Calculated properties

O vacancy occupied by a single H atom in amorphous In-Ga-Zn-O (In:Ga:Zn = 3:1:1), mean over sites, Fermi level at the conduction band minimum, against ½O2 and ½H2
functional: DD-PBE0
remark: a learned potential made the glass; not checked against measurements
E_f (q = +1): 3.03 eV